Simulation summary

Formula  Symmetry  Case  Functional  Result
W₄FeNiB₄  No. 12  under biaxial strain of -3% in the (100) plane  DFT (PBEsol)  density of states within about 0.2 eV of the Fermi level 0.375 states/eV per atom; energy relative to the unstrained cell 42.05 meV/atom; mean in-plane stress, positive in tension -22.75 GPa
In₂Ga₃AlP₆  No. 8  +3% uniaxial strain parallel to [010]  PET-OMAD-S (machine-learned potential)  volume 22.1 Å³ per atom